DFT results

Q: What does r²SCAN give for Pd2RhFe3 (Cmmm)?
A: The absorptive part of the interband relative permittivity at 0.5 eV is 34, the absorptive part of the interband relative permittivity at 0.75 eV is 18, the absorptive part of the interband relative permittivity at 1 eV is 16, the absorptive part of the interband relative permittivity at 1.25 eV is 22, the absorptive part of the interband relative permittivity at 1.5 eV is 28 and the absorptive part of the interband relative permittivity at 2 eV is 28.

Q: What does r²SCAN give for GaAg3Ca4 (Pmm2)?
A: The absorptive part of the interband relative permittivity at 0.5 eV is 98, the absorptive part of the interband relative permittivity at 0.75 eV is 49, the absorptive part of the interband relative permittivity at 1 eV is 25, the absorptive part of the interband relative permittivity at 1.25 eV is 17, the absorptive part of the interband relative permittivity at 1.5 eV is 17 and the absorptive part of the interband relative permittivity at 2 eV is 9.1.

Q: What does r²SCAN give for TiNb6Rh (Cmmm)?
A: The absorptive part of the interband relative permittivity at 0.5 eV is 116, the absorptive part of the interband relative permittivity at 0.75 eV is 83, the absorptive part of the interband relative permittivity at 1 eV is 67, the absorptive part of the interband relative permittivity at 1.25 eV is 53, the absorptive part of the interband relative permittivity at 1.5 eV is 37 and the absorptive part of the interband relative permittivity at 2 eV is 27.

Q: What does r²SCAN give for LaTaSe3 (C2/m)?
A: The absorptive part of the interband relative permittivity at 3 eV is 7.1 and the absorptive part of the interband relative permittivity at 5 eV is 11.

Q: What does r²SCAN give for Ir2TaSc (Pm)?
A: The absorptive part of the interband relative permittivity at 3 eV is 17 and the absorptive part of the interband relative permittivity at 5 eV is 14.

Q: What does r²SCAN give for InNb6Sb (Pm-3)?
A: The absorptive part of the interband relative permittivity at 3 eV is 22 and the absorptive part of the interband relative permittivity at 5 eV is 9.7.

Q: What does r²SCAN+rVV10 give for Rb2RhCl6 (Fm-3m)?
A: The absorptive part of the interband relative permittivity at 3 eV is 1.7 and the absorptive part of the interband relative permittivity at 5 eV is 4.7.

Task: estimate the r²SCAN result for AuNi3Sr2Sb4 (P-4m2).
Answer: absorptive part of the interband relative permittivity at 0.5 eV 60, absorptive part of the interband relative permittivity at 0.75 eV 41, absorptive part of the interband relative permittivity at 1 eV 26, absorptive part of the interband relative permittivity at 1.25 eV 18, absorptive part of the interband relative permittivity at 1.5 eV 13 and absorptive part of the interband relative permittivity at 2 eV 8.5